r²SCAN predicts that Zr8TeSe2S (space group Cm) (1 + 1 superlattice) has a density of states within about 0.4 eV of the Fermi level of 0.524 states/eV per atom.
MS0 predicts that Zr2PtCo3Si4 (space group P-4m2) has a density of states within about 0.4 eV of the Fermi level of 0.412 states/eV per atom.